Simulation summary

gaseous MoHF5⁻, doublet, anion of: pentafluorohydridomolybdenum
functional: ωB97X-D3(BJ)
widest angle at molybdenum between Mo–F and Mo–H bonds: 157 degrees